{"compound": "clean W(110) surface", "system": "tetrakis(dimethylamido)hafnium adsorbed on a full inhibitor layer of 2,2,6,6-tetramethyl-3,5-heptanedione (enol) (bound by Hthd → C11H19O2* + ½ H2; 1.3 per nm²), supercell area 1.48 nm², p_gas = 10 Pa", "method": "transition-state theory on optB88-vdW//r2SCAN+rVV10", "remark": "not checked against measurements; with estimated vibrations", "log10 of the equilibrium fractional coverage by the intact molecule at 250 °C, ignoring reactions": -5.7}
{"compound": "wurtzite CoO(0001) with 5.7 bridging OH per nm² (a model of cobalt's native oxide)", "system": "H2 adsorbed, 1.40 nm² cell, gas at 10 Pa", "method": "transition-state theory on r2SCAN+rVV10", "remark": "not checked against measurements", "log10 of the equilibrium fractional coverage by the intact molecule at 250 °C, ignoring reactions": -7.7}